Calculated properties

[RPBE ΔSCF on r2SCAN+rVV10 geometries] bare Cu(111), surface Cu atom (bonded to H and 9 Cu; level with the adsorbate-free surface's top heavy atom; one of 4 alike) beside reacted GeH2 (split into Ge (on Cu) and 2 × H (on Cu)), coverage 1.14 per nm² (remark: its lab check passed, but had no case like this; other products may be lower): Cu 2p3/2 XPS peak position on a Fermi-referenced binding-energy scale calibrated with one measured line = 932.70 eV, copper 2p3/2 core-electron binding energy shift (ΔCEBE) from the same level in the substrate = -0.11 eV